DFT results

With GGA-PBE, we obtain for IrRuRh3NiAl6 [Fmmm] a V/N of 13.3 Å3/atom. With GGA-PBE, we obtain for Al3Co [Pm-3m] a V/N of 13.7 Å3/atom.